Calculated properties

## MgBi₂O₄ [C2/m], in the CdBi₂O₄ lattice
HISS results
calculated smallest direct gap: 3.727 eV
hole mass (harmonic mean over directions): 1.285 m_e